DFT results

Crystal  Space group  Functional  Magnetization M [μB per atom]
orthorhombic Cl2CsGaO  #57  r2SCAN  0.00